Compound  Space group  Method  Result
Dy2Mo2O7  Fd-3m  DFT (r2SCAN)  bulk elastic modulus 205 GPa
In2Ir  Fm-3m  DFT (r2SCAN)  ΔHf -0.28 eV/atom
ordered MgTe0.5S0.5  I-42d  r2SCAN+rVV10  ΔHf -1.31 eV/atom
ZrFe6Ge6  P6/mmm  DFT (r2SCAN)  mass density 7.92 g/cc; signed distance to the hull of all other phases (positive above) -15 meV atom⁻¹; cohesive energy per atom 4.59 eV/atom; density of states at the Fermi energy 0.19 per eV per atom